Simulation summary

Fd-3m germanium host with silicon impurities at 3.12% occupancy of the Ge site (1.4×10²¹ cm⁻³), periodically doped with neutral impurities, r2SCAN cell parameters from before doping; DFT-r2SCAN (remark: not checked against measurements); calculated lattice-strain component of ΔEg upon doping 0.015 eV
the reactant complex of the gas-phase reaction Mo(cyclo[CH2CHCHCHCHCHCH])(CO)2 + SiH(OSiH3)3 → MoH(cyclo[CH2CHCHCHCHCHCH])(Si(OSiH3)3)(CO)2, singlet; second reactant: a molecular model of a hydride; surface modeled: silica; r2SCAN-D4//ωB97X-D3(BJ) (remark: not checked against measurements); enthalpy at 298 K with respect to the infinitely separated reactants -81.6 kJ mol⁻¹